{"compound": "InGaAl4P6", "space_group": "P3m1, trigonal", "method": "GFN1-xTB (tight binding)", "remark": "doubtful: the cell and its end members may not have kept one structure", "ΔH_mix relative to GaAl2P3 (P3m1) and InAl2P3 (P3m1) [meV per atom]": -17.03}